First-principles data

[HSE] cubic yttrium sesquioxide (Ia3̄, cubic), Si at the Y position (SiY), 6-fold O-coordinated Y site, mean distance 2.28 Å, total magnetic moment 0 μB for q = -1 and 1 μB for q = -2, metastable configuration for q = -2 (remark: it has rearranged away from the named sites; such energies were too low in their lab check): vertical photoionization energy (electron release from charge -2) = 1.32 eV
[HISS] HfZrO4 (Pc), interstitial N, net spin 0 μB at charge +3 and 1 μB at charge +2, in a metastable form at charge +2 (remark: the host also self-traps holes; such values missed their lab check): vertical photoionization energy (hole release from charge +3) = 6.22 eV
[HISS] bixbyite In2O3 (Ia-3), Sn on In's site next to a vacancy of O, on the In site with 6 O neighbours at a mean 2.19 Å, net spin 1 μB at charge +2 and 0 μB at charge +1 (remark: one charge is never the lowest (negative U); the pair isn't bound at some charges; such values missed their lab check): vertical photoionization energy (electron release from charge +1) = 1.95 eV